Al₅P₃As₂ [R3m] by GFN1-xTB (tight binding) (remark: without LO-TO splitting) => top zone-centre optical mode 426 cm^-1